Simulation summary

- In3AlP4 (P-43m), elements: metals: DFT-HSE06 ΔE for the lowest-energy site swap of two unlike atoms -0.02 eV
- HfNb2C2 (R-3m), elements: metals: DFT-r2SCAN ΔE for the lowest-energy site swap of two unlike atoms 0.31 eV
- CuAlGeS4 (I-4), elements: metals: r²SCAN+D4 ΔE for the lowest-energy site swap of two unlike atoms 0.29 eV
- hexagonal InGaO3, elements: metals: DFT-r2SCAN ΔE for the lowest-energy site swap of two unlike atoms 0.90 eV
- TiRh2 (Cmmm), elements: metals: DFT-r2SCAN ΔE for the lowest-energy site swap of two unlike atoms 0.96 eV
- Sc3IrO6 (R-3), elements: metals: DFT-HSE06 ΔE for the lowest-energy site swap of two unlike atoms 1.28 eV